Calculated properties

Formula; System; Theory; Remark; Result
bilayer of ZrSSe (S-Zr-Se from the bottom) on ZrSe2 in AbC BaC stacking; atomic planes listed from the bottom, A/B/C for anions, layers strained to share one in-plane unit cell; optB86b-vdW; "not checked against measurements; sensitive to the choice of valence shells"; "energy relative to AbC AcB stacking -0.57 meV per unit cell; interlayer spacing between the facing atomic planes 3.046 Å"
an antiparallel bilayer of CdI2-type ZnCl2 on HfS2 midway between AbC AcB and AbC BaC stacking; sites lettered from the bottom, anions in capitals, strained to a common lattice; optB86b-vdW; not checked against measurements; "energy relative to AbC AcB stacking 14.95 meV per unit cell; interlayer spacing between the facing atomic planes 3.147 Å; electrostatic potential step (vacuum above minus below) 76.7 mV"
a bilayer of ZrSSe (Se-Zr-S from the bottom) on SnSe2 with its upper layer shifted 7/12 of the cell's long diagonal from AbC CbA stacking; sites lettered from the bottom, anions in capitals, strained to a common lattice, AbC AcB is at 1/3; r2SCAN+rVV10; not checked against measurements; "energy relative to AbC AcB stacking 0.17 meV per unit cell; interlayer spacing between the facing atomic planes 3.196 Å; electrostatic potential step (vacuum above minus below) 11.1 mV"
antiparallel bilayer of CdI2-type PbCl2 in AbC CbA stacking; anion positions in capital letters, lowest atomic plane first; DFT-LDA; not checked against measurements; "energy relative to AbC AcB stacking 81.57 meV per unit cell; interlayer spacing between the facing atomic planes 3.514 Å"
an antiparallel bilayer of CdI2-type PbBr2 midway between AbC AcB and AbC BaC stacking; sites lettered from the bottom, anions in capitals; rev-vdW-DF2; "not checked against measurements; sensitive to the choice of valence shells"; "energy relative to AbC AcB stacking 20.31 meV per unit cell; interlayer spacing between the facing atomic planes 3.132 Å"
a bilayer of PtSSe (S-Pt-Se from the bottom) on PtSe2 in AbC BaC stacking; sites lettered from the bottom, anions in capitals, strained to a common lattice; r2SCAN+rVV10; not checked against measurements; "energy relative to AbC AcB stacking -10.53 meV per unit cell; interlayer spacing between the facing atomic planes 2.868 Å; electrostatic potential step (vacuum above minus below) 428.4 mV; interlayer shear mode of rigid layers 18.5 cm-1; interlayer breathing mode of rigid layers 27.1 cm-1; electron transfer from the lower layer to the upper 10.00 ×10¹² cm⁻²"
an antiparallel bilayer of CdCl2 on ZrSe2 in AbC BaC stacking; sites lettered from the bottom, anions in capitals, strained to a common lattice; rev-vdW-DF2; "not checked against measurements; sensitive to the choice of valence shells"; "energy relative to AbC AcB stacking 9.38 meV per unit cell; interlayer spacing between the facing atomic planes 3.095 Å"
a bilayer of BiTeCl (Te-Bi-Cl from the bottom) in AbC BaC stacking; sites lettered from the bottom, anions in capitals; r2SCAN+rVV10; not checked against measurements; "energy relative to AbC AcB stacking -9.10 meV per unit cell; electrostatic potential step (vacuum above minus below) -1870.7 mV; electron transfer from the lower layer to the upper -2.91 ×10¹² cm⁻²"
bilayer of HfSSe (S-Hf-Se from the bottom) midway between AbC AcB and AbC BaC stacking; anion positions in capital letters, lowest atomic plane first; optB86b-vdW; "not checked against measurements; sensitive to the choice of valence shells"; "energy relative to AbC AcB stacking 10.15 meV per unit cell; interlayer spacing between the facing atomic planes 3.164 Å"
an antiparallel bilayer of MgCl2 on SnS2 with its upper layer shifted 7/12 of the cell's long diagonal from AbC CbA stacking; sites lettered from the bottom, anions in capitals, strained to a common lattice, AbC AcB is at 1/3; r2SCAN+rVV10; not checked against measurements; "energy relative to AbC AcB stacking 6.64 meV per unit cell; interlayer spacing between the facing atomic planes 3.204 Å; electrostatic potential step (vacuum above minus below) 85.3 mV"
a bilayer of ZrSSe (S-Zr-Se from the bottom) on SnS2 midway between AbC AcB and AbC BaC stacking; sites lettered from the bottom, anions in capitals, strained to a common lattice; DFT-LDA; not checked against measurements; "energy relative to AbC AcB stacking 2.39 meV per unit cell; interlayer spacing between the facing atomic planes 2.934 Å; electrostatic potential step (vacuum above minus below) -62.2 mV"
antiparallel bilayer of CdI2-type ZnI2 midway between AbC AcB and AbC BaC stacking; anion positions in capital letters, lowest atomic plane first; HSE06-D3(BJ) on r2SCAN+rVV10 geometries; "not checked against measurements; sensitive to the layer spacing, which this method didn't relax"; energy relative to AbC AcB stacking 19.53 meV per unit cell
HfSSe/HfSe2 van der Waals bilayer midway between AbC AcB and AbC BaC stacking, upper HfSSe layer with S facing HfSe2, Se facing vacuum and Hf in between; atomic planes listed from the bottom, A/B/C for anions, layers strained to share one in-plane unit cell; rev-vdW-DF2; "not checked against measurements; sensitive to the choice of valence shells"; "energy relative to AbC AcB stacking 11.59 meV per unit cell; interlayer spacing between the facing atomic planes 3.156 Å"